Computed values

With PBEsol, we obtain for MgYAl4 (No. 71) a compression modulus of 68 GPa. With PBEsol, we obtain for Ca4BiTe2Br (No. 139) a compression modulus of 36 GPa. With PBEsol, we obtain for ordered Ga0.5Al0.5As0.5Sb0.5 (No. 156) a compression modulus of 61 GPa. Calculations on ordered YFe2Sn0.5Si1.5 (No. 38) with PET-OMat-S (machine-learned potential) yield a compression modulus of 112 GPa. With PBEsol, we obtain for AgPN2 (No. 122) a compression modulus of 199 GPa. With PBEsol, we obtain for LaAlSn2 (No. 164) a compression modulus of 57 GPa. Calculations on Al3AsSb2 (No. 156) with r²SCAN yield a compression modulus of 61 GPa. Calculations on CmNi2 (No. 227) with PBEsol (remark: not the ground state) yield a compression modulus of 139 GPa. Calculations on BaPtWO6 (No. 149) with LDA yield a compression modulus of 105 GPa. With PET-OMat-S (machine-learned potential), we obtain for Y2ZrRh3 (No. 164) a compression modulus of 121 GPa. With r²SCAN, we obtain for MoPd3 (No. 59) a compression modulus of 229 GPa. With HSE06, we obtain for Ga2AlPSb2 (No. 119) a compression modulus of 71 GPa. With PBEsol, we obtain for Sc3AuO6 (No. 2) a compression modulus of 177 GPa. With HSE06, we obtain for Sr2GaO4 (No. 139) a compression modulus of 116 GPa. Calculations on Zr2Ru3GeSi3 (No. 38) with MACE-MPA-0 (machine-learned potential) yield a compression modulus of 182 GPa. With PET-OMat-S (machine-learned potential), we obtain for YScIn2N4 (No. 160) a compression modulus of 160 GPa. Calculations on HfSiO4 (P21/m) with PBEsol yield a compression modulus of 151 GPa. Calculations on CsRbPb2I6 (Pmn21) with MACE-MPA-0 (machine-learned potential) yield a compression modulus of 10 GPa. Calculations on CaScSb (No. 129) with PBEsol yield a compression modulus of 52 GPa. With HSE06, we obtain for Ba2SrIn2 (No. 164) a compression modulus of 17 GPa. With HSE06, we obtain for Cs2CaH2F2 (No. 139) a compression modulus of 23 GPa. With PBEsol, we obtain for TiMoNiAl (No. 216) a compression modulus of 175 GPa. With PBEsol, we obtain for TiRuIr6 (P4/mmm) a compression modulus of 348 GPa. With SevenNet-0 (machine-learned potential), we obtain for TiAuZn4 (No. 191) a compression modulus of 127 GPa.